{"compound": "CuIn3Sb2Se2", "space_group": "P-4m2, tetragonal", "system": "(001) facet", "method": "r2SCAN", "ionization potential [eV]": 5.6}
{"compound": "La2ReO5", "space_group": "I4/m", "system": "(211) surface", "method": "r²SCAN+rVV10", "ionization potential [eV]": 4.8}
{"compound": "Bi4MgO9", "space_group": "P2/c", "system": "(11-1) surface", "method": "r2SCAN", "ionization potential [eV]": 6.5}
{"compound": "KTl2MoF6", "space_group": "Fm-3m, cubic", "system": "(100) facet", "method": "r²SCAN+U", "ionization potential [eV]": 4.7}
{"compound": "AgIn2PSe2", "space_group": "I-4m2", "system": "(001) surface", "method": "r²SCAN+rVV10", "ionization potential [eV]": 5.3}
{"compound": "Bi2Cu(SeO3)4", "space_group": "P2_1/c, monoclinic", "system": "(100) facet", "method": "r2SCAN", "ionization potential [eV]": 6.7}
{"compound": "Ba2CdAs2", "space_group": "Cmc2_1, orthorhombic", "system": "(130) facet", "method": "r2SCAN", "ionization potential [eV]": 3.2}
{"compound": "monoclinic lithium carbonate", "system": "(001) facet", "method": "r2SCAN", "ionization potential [eV]": 6.4}